Calculated properties

[r2SCAN meta-GGA] interstitial oxygen near the 4H-SiC(11-20)/SiO2 interface, 1.1 Å into the 4H-SiC from interface 2, bonded to 2 Si at charge 0, bonded to 2 Si at charge -2 (remark: one site in one model; its rebonding leaves an atom further out short of a bond; the defect moves or rebonds away from this site; its depth differs with its charge; the same calculation in HSE06 missed its lab check): ε(0/-1) − E_VBM, 4H-SiC = 1.06 eV
[HISS] interstitial carbon near the 4H-SiC(0001)/Al2O3 interface, 2.8 Å into the amorphous Al2O3 from interface 1, the Si face, (0001), of 4H-SiC against Al2O3, bonded to 1 Al + 2 O at charge +2, bonded to 2 Al + 1 H + 1 O at charge -2 (remark: one site in one model; its rebonding leaves an atom further out short of a bond; the defect moves or rebonds away from this site; the same calculation in HSE06 missed its lab check): ε(0/-1) − E_VBM, 4H-SiC = 2.20 eV